Calculated properties

SCAN gives As1 N1 Sb2 [P-4m2] a DOS within ~0.2 eV of E_F of 0.256 states/eV per atom and an avg. Fermi velocity v_F of 4.737 10⁵ m/s.
PBEsol gives MgAg4Sn [F-43m] (remark: doubtful) a DOS within ~0.2 eV of E_F of 0.181 states/eV per atom.
PBE predicts that AlB2-type scandium diboride [P6/mmm] ([1-100] axis strained by -1.5%, remaining dimensions unchanged) has a DOS within ~0.2 eV of E_F of 0.303 states/eV per atom, an avg. Fermi velocity v_F of 6.065 10⁵ m/s, a strain energy of 3.725 meV/atom and a σ (uniaxial, tension positive) of -7.956 GPa.
LDA gives 1T-titanium diselenide a DOS within ~0.2 eV of E_F of 0.320 states/eV per atom and an avg. Fermi velocity v_F of 4.531 10⁵ m/s.
PBEsol gives Ni3Zn3GaAs [Amm2] (on the lattice of Ni3Zn3GaSb) a DOS within ~0.2 eV of E_F of 0.491 states/eV per atom.
PW91 gives HfZr3C4 [P4/mmm] a DOS within ~0.2 eV of E_F of 0.143 states/eV per atom.
optB88-vdW predicts that SbBAs2 [P-3m1] has a DOS within ~0.2 eV of E_F of 0.371 states/eV per atom.
PBEsol predicts that Re2Pt2SnSb [R3m] has a DOS within ~0.2 eV of E_F of 1.089 states/eV per atom, a spin polarisation of the electronic states near the Fermi level of -0.04 % and a largest single-site spin moment (m_max) of 1.391 Bohr magnetons.
r2SCAN predicts that Ir1 Ni1 Si2 [P4mm] has a DOS within ~0.2 eV of E_F of 0.370 states/eV per atom and an avg. Fermi velocity v_F of 4.730 10⁵ m/s.
PBEsol gives In1 P2 Ti1 [P4/mmm] a DOS within ~0.2 eV of E_F of 0.521 states/eV per atom and an avg. Fermi velocity v_F of 5.223 10⁵ m/s.
PBE gives rock-salt VC [Fm-3m] (+1.6% biaxial strain in the (001) plane, other dimensions held) a DOS within ~0.2 eV of E_F of 0.603 states/eV per atom, an avg. Fermi velocity v_F of 4.427 10⁵ m/s, a strain energy of 10.85 meV/atom and a mean in-plane normal stress in the tension-positive convention of 11.20 GPa.
r2SCAN gives ErNbO4 (erbium niobate) [I-4m2] a DOS within ~0.2 eV of E_F of 0.879 states/eV per atom, a spin polarisation of the electronic states near the Fermi level of -100 % and a largest single-site spin moment (m_max) of 2.904 Bohr magnetons.
PBE+SOC predicts that MgIn3 [Pm-3m] has a DOS within ~0.2 eV of E_F of 0.395 states/eV per atom and an avg. Fermi velocity v_F of 12.62 10⁵ m/s.
PBE predicts that MoW2 [I4/mmm] (on the lattice of NbW2) has a DOS within ~0.2 eV of E_F of 0.528 states/eV per atom and an avg. Fermi velocity v_F of 7.000 10⁵ m/s.
LDA predicts that AgSn4 [P-6m2] (remark: doubtful) has a DOS within ~0.2 eV of E_F of 0.386 states/eV per atom.
AM05 gives In1 Ni2 Sb1 [P21] a DOS within ~0.2 eV of E_F of 0.464 states/eV per atom.